Relaxed structures from a DFT study of these cases:
- an N vacancy with added H near the interface of Si3N4 on Si(001)
- an N vacancy near the interface of Si3N4 on Si(001)

They can include metastable forms and reference structures, such as a clean host or a free molecule. Learned potentials proposed many of the starting structures, and made any amorphous part.

A periodic cell (H19N71Si163, charge +2), relaxed in r2SCAN:
253
Lattice="11.5491 0 0 0 11.5491 0 0.5542 0.4135 28.1478" pbc="T T T"
N 6.814 3.528 0.001
N 11.356 5.038 0.041
Si 6.553 8.959 0.082
N 6.535 10.649 0.105
H 0.064 6 0.23
N 4.006 3.952 0.423
N 4.144 0.244 0.553
Si 9.691 0.469 0.797
Si 9.901 4.556 0.971
Si 9.704 8.463 0.989
Si 2.45 3.489 1.13
Si 5.605 3.808 1.198
Si 2.538 11.541 1.237
Si 2.801 7.743 1.331
Si 5.631 11.434 1.406
Si 5.196 7.836 1.56
Si 9.956 2.373 2.221
Si 2.115 5.681 2.347
Si 9.76 6.383 2.378
Si 5.875 5.806 2.511
Si 9.62 10.213 2.486
Si 5.978 1.934 2.574
Si 2.161 9.656 2.58
Si 2.261 1.829 2.696
Si 5.713 9.694 2.927
Si 8.025 2.168 3.727
Si 0.178 6.058 3.708
Si 0.197 2.152 3.79
Si 7.866 6.047 3.778
Si 0.096 9.892 3.771
Si 3.961 5.774 3.895
Si 7.82 9.854 3.961
Si 4.139 1.935 4.058
Si 3.841 9.739 4.226
Si 0.189 4.109 5.118
Si 7.933 4.079 5.128
Si 0.173 7.93 5.147
Si 0.172 0.228 5.201
Si 7.896 0.275 5.235
Si 7.856 7.888 5.248
Si 4.053 3.928 5.31
Si 3.96 7.704 5.329
Si 4.013 0.125 5.501
Si 9.838 4.055 6.526
Si 9.818 0.179 6.609
Si 2.072 4.028 6.574
Si 6.029 4.028 6.575
Si 2.031 7.846 6.622
Si 5.944 7.838 6.62
Si 9.818 7.856 6.56
Si 2.022 0.2 6.698
Si 6.022 0.184 6.699
Si 9.832 2.147 7.929
Si 9.832 5.944 7.946
Si 2.057 2.149 7.998
Si 5.997 2.143 7.998
Si 2.074 5.929 7.97
Si 5.988 5.926 7.977
Si 2.088 9.765 7.989
Si 5.998 9.757 8.002
Si 9.828 9.764 7.959
Si 4.027 2.146 9.31
Si 7.935 2.14 9.333
Si 0.184 5.924 9.348
Si 4.029 5.948 9.303
Si 7.915 5.934 9.33
Si 4.041 9.77 9.328
Si 11.709 2.143 9.365
Si 0.189 9.738 9.365
Si 7.925 9.733 9.367
Si 4.047 0.181 10.621
Si 7.949 0.18 10.633
Si 11.749 0.166 10.643
Si 4.028 4.058 10.698
Si 7.922 4.05 10.738
Si 4.045 7.836 10.719
Si 11.748 4.054 10.759
Si 7.915 7.8 10.761
Si 11.757 7.806 10.759
Si 5.999 0.198 11.93
Si 2.13 0.191 11.983
Si 9.859 11.684 12.018
Si 2.144 4.064 12.118
Si 5.951 4.061 12.054
Si 9.843 4.058 12.123
Si 2.146 7.812 12.139
Si 5.958 7.809 12.114
Si 9.842 7.761 12.137
Si 5.965 2.094 13.315
Si 9.912 2.074 13.346
Si 2.099 9.834 13.35
Si 6.014 9.85 13.293
Si 2.184 2.089 13.383
Si 9.823 9.744 13.369
Si 2.185 5.91 13.625
Si 5.937 5.886 13.568
Si 9.866 5.891 13.637
Si 7.933 2.029 14.553
Si 4.079 9.964 14.583
Si 11.834 2.056 14.735
Si 7.895 9.738 14.7
Si 11.726 9.758 14.727
Si 4.1 2.099 14.76
Si 7.862 5.844 14.939
Si 4.084 5.888 15.117
Si 11.837 5.873 15.052
Si 7.896 11.728 15.941
Si 4.146 8.175 16.008
Si 8.004 3.753 16.101
Si 11.665 11.686 16.064
Si 4.034 11.759 16.139
Si 7.774 7.863 16.167
Si 0.39 3.802 16.341
Si 11.841 7.945 16.25
Si 4.152 3.704 16.496
H 9.638 9.783 17.182
Si 9.713 0.691 17.335
Si 9.742 8.286 17.317
Si 9.922 3.204 17.366
Si 2.338 8.598 17.395
Si 2.013 11.636 17.425
Si 6.056 11.702 17.374
Si 5.927 8.551 17.503
Si 6.281 3.221 17.618
Si 2.179 3.065 17.9
N 6.105 10.159 18.207
N 2.095 10.123 18.325
N 6.304 1.556 18.445
N 1.699 1.446 18.555
N 2.789 7.399 18.574
N 6.725 4.353 18.935
N 5.691 7.484 18.873
H 6.879 10.124 18.884
N 9.856 4.128 18.953
H 6.427 6.785 18.953
H 11.585 7.506 18.982
N 4.175 5.14 19.324
Si 4.19 6.856 19.383
Si 9.892 11.142 19.441
Si 1.371 7.181 19.522
N 11.076 9.866 19.526
N 1.221 5.466 19.575
Si 9.778 8.677 19.626
Si 8.256 4.093 19.698
Si 2.673 4.472 19.777
Si 1.183 10.002 19.819
Si 11.294 4.594 19.855
Si 0.738 1.262 20.009
N 8.704 10.065 20.145
Si 6.403 1.68 20.179
Si 5.468 4.342 20.171
N 10.635 0.89 20.265
H 10.011 1.688 20.348
N 0.483 3.001 20.529
N 7.818 2.606 20.611
N 1.621 8.556 20.612
N 5.13 2.743 20.697
H 4.007 10.441 20.73
H 1.425 3.303 20.779
H 6.223 8.781 20.84
N 1.504 11.427 20.847
N 9.251 7.747 21.017
N 8.352 5.044 21.139
N 3.872 7.119 21.109
N 5.855 0.495 21.431
N 10.907 5.126 21.45
N 2.94 4.365 21.604
Si 2.992 8.467 21.62
Si 8.345 9.204 21.628
N 5.665 5.181 21.653
H 6.382 5.891 21.721
N 6.599 9.169 21.71
N 3.864 10.173 21.715
Si 9.508 6.175 21.776
Si 8.262 3.567 22.007
Si 4.863 1.79 22.121
Si 11.17 3.513 22.075
Si 4.092 5.693 22.128
Si 2.55 11.461 22.244
N 3.139 1.547 22.26
Si 5.718 10.52 22.276
N 9.754 2.736 22.351
H 11.532 8.772 22.428
Si 2.49 3.105 22.763
H 11.012 11.557 22.803
N 11.299 8.003 23.044
N 0.804 2.987 23.135
N 2.453 8.233 23.139
N 8.942 9.531 23.248
N 9.259 6.439 23.48
N 7.982 3.788 23.709
N 8.199 0.924 23.829
N 5.405 2.006 23.772
N 4.136 5.958 23.84
N 2.118 10.871 23.842
N 10.882 11.513 23.813
Si 9.086 2.39 23.901
Si 1.14 7.493 23.865
Si 9.82 8.092 23.867
N 1.365 5.832 23.969
N 6.02 10.801 23.965
Si 9.216 11.07 24.186
N 3.072 3.538 24.273
H 0.554 5.349 24.343
H 4.398 7.908 24.307
Si 6.564 0.871 24.425
Si 8.351 5.317 24.504
Si 2.667 9.286 24.457
Si 2.779 5.209 24.705
N 4.311 8.829 24.724
Si 11.978 2.753 24.801
N 6.992 6.291 24.847
Si 0.778 11.558 24.795
N 10.276 2.519 25.039
Si 4.438 2.798 25.028
Si 5.431 5.658 24.951
N 1.393 8.421 25.339
Si 5.579 9.763 25.314
N 1.28 1.508 25.517
N 10.093 8.408 25.573
N 5.194 4.154 25.723
N 11.941 4.124 25.815
N 8.789 10.835 25.851
N 9.085 4.868 26.011
N 6.558 1.01 26.155
Si 10.309 3.737 26.225
N 11.896 10.712 26.154
N 3.899 1.752 26.283
N 6.966 8.839 26.259
Si 11.651 9.035 26.288
N 2.779 5.333 26.43
Si 6.725 7.073 26.413
Si 8.799 9.225 26.37
N 5.136 6.534 26.505
N 4.719 10.609 26.489
Si 2.285 1.735 26.942
Si 7.987 0.399 27.026
Si 5.014 0.659 26.987
Si 4.41 5.069 27.029
H 4.089 10.039 27.041
Si 1.381 4.588 27.12
H 10.331 3.261 27.605
N 7.752 6.577 27.647
Si 8.548 5.077 27.682
Si 11.985 11.087 27.841
N 9.027 1.345 27.873
N 2.022 3.203 27.911
H 2.987 8.341 28.043
N 11.588 9.254 28.039
N 2.025 11.901 27.988
H 7.72 2.977 28.115
H 8.323 7.31 28.06
N 8.824 8.995 28.072

A periodic cell (H18N71Si163, charge +1), relaxed in HSE06:
252
Lattice="11.5491 0 0 0 11.5491 0 0.5542 0.4135 28.1478" pbc="T T T"
N 6.828 3.525 0.008
Si 6.547 8.944 0.049
N 11.37 5.013 0.057
N 6.53 10.634 0.103
H 0.048 5.988 0.206
N 4.014 3.956 0.42
N 4.145 0.242 0.551
Si 9.688 0.459 0.797
Si 9.904 4.546 0.964
Si 9.702 8.465 0.973
Si 2.462 3.487 1.122
Si 5.61 3.808 1.191
Si 2.541 11.539 1.232
Si 2.814 7.738 1.352
Si 5.629 11.422 1.398
Si 5.205 7.834 1.566
Si 9.954 2.366 2.217
Si 2.122 5.673 2.348
Si 9.768 6.378 2.369
Si 5.88 5.802 2.51
Si 9.625 10.206 2.483
Si 5.976 1.927 2.566
Si 2.171 9.658 2.587
Si 2.266 1.828 2.692
Si 5.715 9.691 2.929
Si 8.024 2.163 3.724
Si 0.183 6.054 3.705
Si 0.199 2.151 3.786
Si 7.873 6.045 3.775
Si 0.101 9.888 3.771
Si 3.966 5.772 3.894
Si 7.824 9.852 3.96
Si 4.142 1.935 4.056
Si 3.846 9.742 4.232
Si 0.189 4.107 5.117
Si 7.935 4.076 5.125
Si 0.177 7.927 5.146
Si 0.173 0.227 5.199
Si 7.898 0.273 5.234
Si 7.859 7.885 5.247
Si 4.056 3.928 5.311
Si 3.963 7.703 5.328
Si 4.015 0.129 5.505
Si 9.838 4.053 6.526
Si 9.82 0.179 6.609
Si 2.072 4.028 6.574
Si 6.03 4.028 6.575
Si 2.034 7.846 6.623
Si 5.945 7.839 6.619
Si 9.821 7.855 6.559
Si 2.022 0.202 6.7
Si 6.025 0.186 6.701
Si 9.832 2.147 7.931
Si 9.832 5.943 7.947
Si 5.997 2.145 8
Si 2.056 2.151 8.002
Si 2.074 5.929 7.973
Si 5.989 5.927 7.978
Si 2.088 9.766 7.99
Si 5.998 9.757 8.002
Si 9.828 9.764 7.96
Si 4.027 2.148 9.313
Si 7.935 2.143 9.336
Si 7.914 5.935 9.332
Si 4.029 5.95 9.306
Si 4.04 9.771 9.33
Si 11.706 2.145 9.369
Si 0.183 5.925 9.352
Si 0.188 9.739 9.368
Si 7.924 9.734 9.368
Si 4.045 0.184 10.623
Si 7.946 0.182 10.634
Si 11.745 0.168 10.647
Si 4.027 4.061 10.703
Si 7.92 4.053 10.741
Si 4.043 7.838 10.724
Si 11.745 4.055 10.764
Si 7.912 7.802 10.763
Si 11.754 7.808 10.764
Si 5.996 0.2 11.933
Si 2.127 0.196 11.986
Si 9.852 11.688 12.021
Si 2.142 4.066 12.123
Si 5.951 4.065 12.061
Si 9.838 4.062 12.128
Si 2.144 7.814 12.145
Si 5.957 7.811 12.12
Si 9.837 7.764 12.142
Si 5.961 2.096 13.321
Si 6.013 9.853 13.298
Si 2.18 2.092 13.389
Si 9.906 2.076 13.351
Si 9.815 9.748 13.373
Si 2.094 9.839 13.352
Si 2.179 5.912 13.631
Si 5.933 5.89 13.578
Si 9.861 5.896 13.644
Si 7.927 2.029 14.562
Si 4.076 9.967 14.584
Si 11.825 2.07 14.738
Si 7.89 9.742 14.713
Si 11.719 9.77 14.728
Si 4.097 2.107 14.768
Si 7.859 5.844 14.95
Si 4.078 5.881 15.125
Si 11.829 5.879 15.058
Si 4.133 8.176 16.004
Si 7.898 11.733 15.959
Si 7.991 3.749 16.114
Si 11.66 11.7 16.062
Si 4.033 11.761 16.14
Si 7.774 7.867 16.179
Si 11.837 7.961 16.248
Si 0.383 3.809 16.344
Si 4.132 3.707 16.51
H 9.641 9.815 17.159
Si 9.719 0.712 17.346
Si 9.745 8.319 17.32
Si 9.913 3.222 17.381
Si 2.332 8.616 17.398
Si 2.009 11.658 17.422
Si 6.052 11.694 17.386
Si 5.907 8.531 17.507
Si 6.261 3.214 17.63
Si 2.17 3.096 17.921
N 6.106 10.14 18.202
N 2.096 10.143 18.31
N 1.71 1.467 18.526
N 6.292 1.551 18.453
N 2.771 7.411 18.563
N 5.644 7.43 18.84
N 9.833 4.148 18.941
N 6.686 4.347 18.941
H 6.38 6.734 18.918
H 6.884 10.106 18.87
H 11.594 7.56 18.951
N 4.082 5.091 19.356
Si 4.143 6.804 19.375
Si 1.361 7.198 19.518
N 11.097 9.883 19.518
Si 9.93 11.166 19.455
N 1.186 5.502 19.575
Si 9.802 8.701 19.632
Si 8.238 4.107 19.69
Si 1.201 10.045 19.816
Si 2.539 4.407 19.876
Si 11.315 4.548 19.872
Si 0.779 1.379 20.02
Si 6.405 1.694 20.189
Si 5.411 4.333 20.168
N 8.738 10.083 20.156
N 10.682 0.914 20.253
H 10.056 1.706 20.339
N 0.546 3.067 20.502
N 7.818 2.619 20.606
N 1.628 8.588 20.603
N 5.124 2.732 20.71
H 4.016 10.446 20.738
N 1.533 11.47 20.829
H 6.233 8.773 20.854
N 9.273 7.759 21.017
N 8.344 5.057 21.131
N 3.852 7.115 21.1
N 5.867 0.501 21.442
N 10.898 5.117 21.455
N 2.937 4.378 21.637
N 5.651 5.182 21.636
Si 2.993 8.472 21.61
Si 8.365 9.212 21.623
H 6.394 5.861 21.694
N 6.619 9.184 21.706
N 3.876 10.176 21.721
Si 9.525 6.166 21.764
Si 11.232 3.475 22
Si 8.303 3.572 21.99
Si 4.866 1.787 22.132
Si 4.084 5.689 22.118
Si 2.556 11.473 22.232
N 3.155 1.544 22.278
N 9.783 2.735 22.339
Si 5.726 10.526 22.273
H 11.545 8.727 22.39
Si 2.466 3.102 22.73
H 11.007 11.593 22.812
N 11.308 7.997 23.047
N 0.803 2.961 23.139
N 2.457 8.236 23.134
N 8.953 9.538 23.248
N 9.25 6.453 23.469
N 8.009 3.792 23.692
N 8.209 0.93 23.838
N 5.414 2.003 23.781
N 4.138 5.955 23.837
N 2.113 10.877 23.833
N 10.882 11.525 23.819
Si 9.113 2.394 23.878
Si 1.149 7.49 23.864
Si 9.824 8.095 23.85
N 1.376 5.833 23.979
N 6.03 10.8 23.966
Si 9.22 11.074 24.186
N 3.063 3.522 24.26
H 0.558 5.338 24.308
H 4.382 7.916 24.319
Si 6.574 0.873 24.425
Si 2.659 9.297 24.442
Si 8.36 5.317 24.487
Si 2.787 5.189 24.695
N 4.301 8.841 24.728
Si 11.984 2.752 24.794
Si 0.781 11.566 24.788
Si 5.426 5.652 24.942
N 6.992 6.274 24.852
N 10.283 2.522 25.039
Si 4.427 2.79 25.016
N 1.394 8.43 25.331
Si 5.578 9.767 25.309
N 1.278 1.507 25.527
N 10.096 8.412 25.561
N 5.181 4.148 25.715
N 11.945 4.119 25.818
N 8.787 10.832 25.852
N 9.092 4.876 26.004
N 11.9 10.716 26.148
N 6.562 1.002 26.159
Si 10.313 3.74 26.215
N 3.902 1.744 26.282
N 6.967 8.831 26.264
Si 11.648 9.043 26.27
N 2.782 5.321 26.428
Si 6.726 7.058 26.407
Si 8.804 9.221 26.36
N 5.137 6.524 26.499
N 4.734 10.602 26.499
Si 2.29 1.73 26.939
Si 5.02 0.655 26.983
Si 4.41 5.059 27.018
H 4.077 10.04 27.021
Si 7.984 11.937 27.027
Si 1.389 4.575 27.116
H 10.31 3.259 27.6
Si 8.553 5.075 27.67
N 7.746 6.571 27.652
Si 11.983 11.086 27.831
N 9.018 1.328 27.889
N 2.036 3.197 27.914
H 8.325 7.307 28.045
N 11.582 9.261 28.025
N 2.022 11.899 27.993
H 7.731 2.975 28.12
H 2.995 8.335 28.067
N 8.822 8.985 28.062

A periodic cell (H18N72Si163), relaxed in r2SCAN:
253
Lattice="11.5491 0 0 0 11.5491 0 0.5542 0.4135 28.1478" pbc="T T T"
N 6.833 3.511 0.002
N 11.374 5.02 0.033
Si 6.569 8.935 0.06
N 6.566 10.625 0.116
H 0.082 5.984 0.214
N 4.02 3.945 0.41
N 4.166 0.227 0.554
Si 9.714 0.454 0.791
Si 9.915 4.546 0.959
Si 9.722 8.446 0.978
Si 2.465 3.48 1.116
Si 5.615 3.799 1.187
Si 2.558 11.53 1.235
Si 2.816 7.74 1.33
Si 5.653 11.417 1.404
Si 5.211 7.831 1.555
Si 9.969 2.367 2.213
Si 2.126 5.678 2.34
Si 9.775 6.373 2.371
Si 5.883 5.8 2.505
Si 9.634 10.2 2.476
Si 5.987 1.928 2.568
Si 2.175 9.653 2.582
Si 2.274 1.828 2.688
Si 5.724 9.685 2.929
Si 8.033 2.174 3.721
Si 0.19 6.062 3.705
Si 0.21 2.159 3.784
Si 7.875 6.051 3.773
Si 0.106 9.895 3.769
Si 3.969 5.779 3.893
Si 7.832 9.857 3.957
Si 4.147 1.942 4.054
Si 3.852 9.744 4.228
Si 0.195 4.117 5.117
Si 7.939 4.086 5.126
Si 0.179 7.936 5.147
Si 0.178 0.237 5.196
Si 7.901 0.282 5.228
Si 7.863 7.893 5.247
Si 4.056 3.936 5.31
Si 3.964 7.711 5.332
Si 4.016 0.135 5.5
Si 9.841 4.072 6.527
Si 9.822 0.199 6.601
Si 2.075 4.043 6.577
Si 6.031 4.044 6.574
Si 2.034 7.861 6.627
Si 5.948 7.853 6.62
Si 9.823 7.872 6.562
Si 2.025 0.216 6.698
Si 6.025 0.201 6.696
Si 9.83 2.164 7.929
Si 2.054 2.165 8.003
Si 5.993 2.16 7.998
Si 2.072 5.946 7.977
Si 5.986 5.943 7.98
Si 9.832 5.963 7.951
Si 2.087 9.785 7.992
Si 5.997 9.777 8.001
Si 9.829 9.79 7.953
Si 4.024 2.171 9.316
Si 7.931 2.166 9.333
Si 4.027 5.973 9.31
Si 7.911 5.96 9.334
Si 4.038 9.8 9.332
Si 11.702 2.167 9.369
Si 11.731 5.949 9.359
Si 7.925 9.767 9.361
Si 11.732 9.77 9.366
Si 4.039 0.211 10.633
Si 7.931 0.212 10.637
Si 11.743 0.196 10.655
Si 4.021 4.085 10.707
Si 7.91 4.075 10.74
Si 4.039 7.87 10.722
Si 11.742 4.077 10.767
Si 7.911 7.84 10.753
Si 11.748 7.844 10.761
Si 5.987 0.252 11.949
Si 2.122 0.245 12.003
Si 9.839 11.716 12.017
Si 2.135 4.096 12.129
Si 5.945 4.095 12.063
Si 9.828 4.082 12.126
Si 9.83 7.786 12.139
Si 2.133 7.861 12.139
Si 5.96 7.861 12.106
Si 5.988 9.899 13.304
Si 2.208 2.138 13.422
Si 5.912 2.143 13.354
Si 9.89 2.099 13.354
Si 9.796 9.774 13.364
Si 2.094 9.885 13.362
Si 5.922 5.948 13.544
Si 9.85 5.914 13.646
Si 2.181 5.964 13.609
Si 7.904 2.056 14.561
Si 4.064 10.074 14.619
Si 11.818 2.1 14.729
Si 7.872 9.764 14.708
Si 11.698 9.8 14.715
Si 4.088 2.292 14.871
Si 7.835 5.86 14.941
Si 11.83 5.898 15.048
Si 4.08 5.969 15.076
Si 4.098 8.241 15.984
Si 7.881 11.752 15.955
Si 7.979 3.768 16.124
Si 11.646 11.726 16.054
Si 4.016 0.332 16.163
Si 7.73 7.88 16.174
Si 11.793 7.984 16.229
Si 0.395 3.827 16.347
Si 4.155 3.98 16.722
H 9.596 9.815 17.175
Si 9.703 0.727 17.349
Si 9.702 8.32 17.313
Si 9.914 3.245 17.362
Si 2.272 8.64 17.374
Si 1.99 11.675 17.428
Si 6.04 11.701 17.395
Si 5.866 8.541 17.519
Si 6.258 3.179 17.649
Si 2.176 3.056 17.898
N 4.1 5.309 17.913
N 6.077 10.149 18.207
N 2.059 10.16 18.311
N 1.65 1.451 18.546
N 6.349 1.508 18.492
N 2.665 7.482 18.571
N 9.827 4.152 18.949
N 5.622 7.488 18.903
H 6.843 10.11 18.891
N 6.697 4.317 18.979
H 6.356 6.783 18.951
Si 4.085 6.702 19.105
H 11.505 7.513 19.059
N 4.044 4.917 19.382
N 11.07 9.895 19.523
Si 9.898 11.175 19.469
N 1.17 5.497 19.6
Si 1.319 7.199 19.564
Si 9.794 8.693 19.623
Si 8.244 4.088 19.707
Si 1.176 10.048 19.821
Si 2.413 4.285 19.913
Si 11.291 4.558 19.873
Si 0.748 1.367 20.036
Si 6.457 1.629 20.217
Si 5.457 4.251 20.211
N 8.711 10.077 20.171
N 10.649 0.917 20.295
H 10.016 1.708 20.37
N 0.565 3.076 20.513
N 7.859 2.582 20.631
N 1.57 8.601 20.642
H 4.04 10.399 20.719
N 5.182 2.671 20.761
N 1.511 11.464 20.849
H 6.22 8.689 20.872
N 3.761 7.02 20.991
N 9.273 7.742 21.018
N 8.342 5.036 21.153
N 5.904 0.437 21.468
N 10.899 5.114 21.471
N 2.938 4.326 21.637
N 5.632 5.174 21.632
H 6.334 5.902 21.628
Si 2.989 8.404 21.564
Si 8.355 9.184 21.625
N 6.61 9.104 21.727
N 3.882 10.13 21.702
Si 9.52 6.154 21.769
Si 11.253 3.481 22.019
Si 8.316 3.551 22.008
Si 4.05 5.681 22.08
Si 4.897 1.724 22.154
Si 2.566 11.43 22.222
N 3.181 1.496 22.296
H 11.559 8.676 22.338
Si 5.729 10.461 22.279
N 9.808 2.741 22.37
Si 2.493 3.053 22.743
H 11.034 11.551 22.803
N 11.325 7.994 23.049
N 0.822 2.929 23.146
N 2.491 8.188 23.116
N 8.955 9.514 23.254
N 9.266 6.433 23.479
N 8.007 3.765 23.713
N 8.227 0.902 23.834
N 5.437 1.971 23.797
N 4.139 5.934 23.816
Si 1.167 7.462 23.841
N 2.138 10.835 23.833
N 10.907 11.492 23.814
Si 9.122 2.372 23.893
Si 9.841 8.076 23.852
N 1.378 5.801 23.955
N 6.045 10.764 23.973
Si 9.242 11.049 24.181
N 3.086 3.497 24.266
H 0.552 5.311 24.273
H 4.415 7.884 24.308
Si 6.594 0.837 24.427
Si 2.685 9.251 24.425
Si 8.368 5.298 24.489
Si 2.792 5.168 24.678
N 4.325 8.803 24.729
Si 11.988 2.716 24.798
N 7.002 6.264 24.843
Si 0.809 11.528 24.783
Si 5.434 5.639 24.92
Si 4.453 2.773 25.02
N 10.287 2.477 25.062
N 1.419 8.387 25.324
Si 5.591 9.738 25.314
N 1.297 1.478 25.524
N 10.119 8.383 25.567
N 5.206 4.137 25.712
N 11.952 4.093 25.812
N 8.819 10.813 25.856
N 9.104 4.854 26.006
N 11.93 10.681 26.147
N 6.584 0.976 26.163
Si 10.322 3.715 26.218
N 3.922 1.733 26.29
N 6.985 8.815 26.265
Si 11.68 9.005 26.271
N 2.79 5.307 26.413
Si 6.733 7.044 26.399
Si 8.827 9.2 26.36
N 5.142 6.519 26.49
N 4.747 10.582 26.504
Si 2.304 1.715 26.935
Si 5.036 0.637 26.985
Si 4.421 5.053 27.006
H 4.08 10.026 27.024
Si 8.012 11.922 27.026
Si 1.395 4.567 27.103
H 10.338 3.263 27.609
N 7.753 6.553 27.645
Si 8.563 5.06 27.67
Si 12.009 11.063 27.828
N 9.043 1.329 27.879
N 2.037 3.186 27.907
H 8.329 7.289 28.047
H 2.999 8.343 28.043
N 11.608 9.231 28.031
N 2.046 11.883 27.99
H 7.738 2.959 28.119
N 8.843 8.966 28.065
